DFT results

- ordered W₀.₇₅Mo₀.₂₅Si₂ (P2/m), germanium substitutional on silicon (site 4 of 4), 1/16 substitution: DFT (PBE) electronic density of states near the Fermi level (within about 0.4 eV) 0.139 states/eV per atom
- Si₂CGe (P3m1), arsenic substitutional on germanium, 1/9 substitution: DFT (r2SCAN) electronic density of states near the Fermi level (within about 0.4 eV) 0.205 states/eV per atom
- (010)-oriented BeHgZnTe₃ surface (Cm), film 8.5 angstroms in thickness: PET-OMAD-S (machine-learned potential) E_surf 0.3 J/m2
- RbLuOS (R3m), neutral native rubidium interstitial, 28-atom supercell, elemental reference states: PET-OMat-S+D3(BJ) (machine-learned potential) formation energy 3.9 eV
- InAlO₃ (R3̄), chlorine substitutional on oxygen, 1/24 substitution: LAK calculated largest spacing between adjacent energy levels near the Fermi level 3.185 eV, calculated gap between the highest occupied and lowest unoccupied levels 0.000 eV
- BiSbTe₃ (R3m), atomically thin sheet, 1-layer-thick film: vdW-DF-cx ionization potential 5.2 eV
- Hf₂ZrSnS₈ (C2/m): PET-MAD-S 1.6 (machine-learned potential) volume 24 Å3/atom
- Pt2InAs (Pmn21): MACE-MPA-0 (machine-learned potential) formation enthalpy -0.4 eV/atom
- tetragonal LaC2 (I4/mmm), neutral H interstitial, 24-atom cell: DFT (PBE) max. displacement of host atoms 0.067 Å
- In₂AlP₃ (I4̄m2): DFT (PBEsol) a 4.055 Å, c lattice constant 17.19 Å, mass density 4.107 g/cm^3, ⟨dNN⟩ 2.460 Å, minimum distance between any two atoms 2.395 Å
- (0001)-oriented C40 NbSi₂ surface, film 4.4 angstroms in thickness: DFT (LDA) (remark: doubtful: it includes the strain energy of another functional's geometry) E_surf 2.5 J/m2
- (110)-oriented VMoNi₄ surface (C2/m), film 4.9 angstroms in thickness: DFT (PBE) ⟨dNN⟩ 2.409 Å, slab thickness d between the centres of the outermost atoms 3.832 Å, minimum distance between any two atoms 2.381 Å